First-principles data

Calculations on ScInYN3 (space group P-3m1) with DFT-PBE yield a reciprocal of the direction-averaged inverse hole effective mass of 0.427 m_e, a G_VRH of 107.1 GPa, an aggregate Young's modulus Y (VRH) of 265.5 GPa, a single-crystal elastic constant C11 of 330.6 GPa and a single-crystal elastic constant C12 of 97.91 GPa.
With DFT-PBE, we obtain for In₂GaAl₅N₈ (space group No. 156) (-0.8% (0001) biaxial strain) a reciprocal of the direction-averaged inverse hole effective mass of 0.770 m_e, a strain energy Es of 1.820 meV/atom and an average in-plane stress (tensile positive) of -2.927 GPa.
With DFT-PBE, we obtain for Al₃AsSb₂ (space group No. 9) a reciprocal of the direction-averaged inverse hole effective mass of 0.196 m_e.
Calculations on Ba3Si6N4O9 (space group P3) (+1.5% biaxial strain in the (0001) plane) with DFT-PBEsol (remark: doubtful) yield a reciprocal of the direction-averaged inverse hole effective mass of 4.053 m_e.
With DFT-PBEsol, we obtain for cadmium monosulfide (CdS) (space group No. 186) a reciprocal of the direction-averaged inverse hole effective mass of 0.274 m_e. When CdS (wurtzite, zincblende) is measured, the hole mass is 0.8 m_e (300 K).
Calculations on Ga₅AlN₆ (space group No. 8) (+3% (100) biaxial strain) with DFT-PBE yield a reciprocal of the direction-averaged inverse hole effective mass of 0.414 m_e, a strain energy Es of 22.57 meV/atom and an average in-plane stress (tensile positive) of 10.14 GPa.
With rev-vdW-DF2, we obtain for a sheet of SnGePCl (under an in-plane biaxial strain of +2.25%) (remark: doubtful) a reciprocal of the direction-averaged inverse hole effective mass of 0.504 m_e.
Calculations on Pb₂AsI (space group No. 38) with GLLB-SC (remark: doubtful) yield a reciprocal of the direction-averaged inverse hole effective mass of 0.202 m_e.
With DFT-PBEsol, we obtain for Sc₃In₂N₅ (space group No. 166) a reciprocal of the direction-averaged inverse hole effective mass of 0.400 m_e.
Calculations on Mg₆ZnS₇ (space group No. 166) (-0.75% (0001) biaxial strain) with DFT-PBE (remark: doubtful) yield a reciprocal of the direction-averaged inverse hole effective mass of 1.026 m_e.
With LAK, we obtain for hexagonal barium dichloride (-1% axial strain in the [11-20] direction) a reciprocal of the direction-averaged inverse hole effective mass of 1.201 m_e.
With DFT-r2SCAN, we obtain for Ba2PbTiO6 (space group Pmm2) (-3.6% uniaxial strain along [100], other dimensions held) (remark: doubtful) a reciprocal of the direction-averaged inverse hole effective mass of 0.643 m_e.
Calculations on layered lithium cobalt dioxide (space group No. 166) (-0.5% (11-20) biaxial strain) with DFT-PBEsol (remark: doubtful) yield a reciprocal of the direction-averaged inverse hole effective mass of 3.545 m_e.
Calculations on yttrium monoaluminate (YAlO₃) (space group No. 8) with DFT-r2SCAN (remark: doubtful) yield a reciprocal of the direction-averaged inverse hole effective mass of 1.018 m_e.
With DFT (LDA), we obtain for Na₃PSe₃ (space group No. 198) a reciprocal of the direction-averaged inverse hole effective mass of 2.057 m_e.
With DFT-PBE, we obtain for SrZnSn₂O₆ (space group No. 123) (remark: doubtful) a reciprocal of the direction-averaged inverse hole effective mass of 1.229 m_e.
With DFT-PBEsol, we obtain for ScGa₂AlO₆ (space group No. 146) (remark: doubtful) a reciprocal of the direction-averaged inverse hole effective mass of 2.314 m_e.
Calculations on Mg₃Zn₂S₃Se₂ (space group No. 160) with DFT (LDA) yield a reciprocal of the direction-averaged inverse hole effective mass of 0.441 m_e.
With PBE+D3(BJ), we obtain for Na₂CaH₂Cl₂ (space group No. 123) a reciprocal of the direction-averaged inverse hole effective mass of 1.103 m_e.
Calculations on SrTiO3 (space group P63/mmc) (+1% uniaxial strain along [1-100]) with DFT-PBEsol yield a reciprocal of the direction-averaged inverse hole effective mass of 1.708 m_e, a strain energy Es of 0.113 meV/atom and a uniaxial normal stress (compression negative) of 1.623 GPa.
With PBEsol+U, we obtain for ScBi₂FeO₆ (space group No. 146) a reciprocal of the direction-averaged inverse hole effective mass of 1.573 m_e and a largest atomic spin magnetic moment of 4.182 Bohr magnetons.
Calculations on Sr2ZrSnO6 (space group P4/m) (+2% biaxial strain in the (001) plane) with AM05 yield a reciprocal of the direction-averaged inverse hole effective mass of 1.171 m_e.
With DFT (LDA), we obtain for wurtzite AlN (space group P63mc) (at 9 GPa) a reciprocal of the direction-averaged inverse hole effective mass of 0.684 m_e.
With DFT-PBE, we obtain for Cu₂ScGaO₄ (space group No. 164) (remark: doubtful) a reciprocal of the direction-averaged inverse hole effective mass of 1.079 m_e.
With DFT-PBE, we obtain for Ga5Al3N8 (space group Cm) a reciprocal of the direction-averaged inverse hole effective mass of 0.542 m_e.
Calculations on InAlO₃ (space group No. 8) with SCAN (remark: doubtful) yield a reciprocal of the direction-averaged inverse hole effective mass of 2.901 m_e.
With DFT-PBEsol, we obtain for LaScBr4Cl2 (space group Pm) (remark: doubtful: it relaxed to a cell whose proportions differ from the given one's by over 8%) a reciprocal of the direction-averaged inverse hole effective mass of 1.629 m_e.
With DFT-PBEsol, we obtain for Y₂Sc₂GaN₅ (space group No. 160) a reciprocal of the direction-averaged inverse hole effective mass of 0.573 m_e.
Calculations on lanthanum scandium oxide (LaScO₃) (space group No. 156) (under 8 GPa pressure) with AM05 (remark: doubtful) yield a reciprocal of the direction-averaged inverse hole effective mass of 2.157 m_e.
With GFN1-xTB (tight binding), we obtain for a sheet of WMoS₄ (ΔL/L0 = +1.5% along the in-plane direction orthogonal to a shortest lattice vector, other dimensions clamped) a reciprocal of the direction-averaged inverse hole effective mass of 1.087 m_e, a strain energy Es of 2.040 meV/atom and a σ2D (uniaxial, tensile positive) of 1.409 N/m.
Calculations on TiSi₂O₆ (space group No. 5) (+1.5% (001) biaxial strain) with LDA+U yield a reciprocal of the direction-averaged inverse hole effective mass of 2.874 m_e.
Calculations on hexagonal diamond (carbon) ((0001) in-plane biaxial strain of +2%, no out-of-plane cell relaxation) with DFT-PBEsol yield a reciprocal of the direction-averaged inverse hole effective mass of 0.454 m_e and an average in-plane stress (tensile positive) of 24.24 GPa. Experiment gives unstrained C (diamond, Fd-3m) a hole mass of 1.1 m_e (300 K).